First-principles data

triclinic ScBrCl₂ (No. 1) by HSE06+D3 → highest Gamma-point phonon wavenumber of the calculated cell 348.9 1/cm, mixing energy relative to ScBr₃ and ScCl₃ in the R3̄ structure 2.615 meV atom⁻¹